| crystal | space group | theory | remark | top optical phonon [cm-1] |
|---|---|---|---|---|
| MoPt2Cu | #139 | EAM (force field) | without LO-TO splitting | 211 |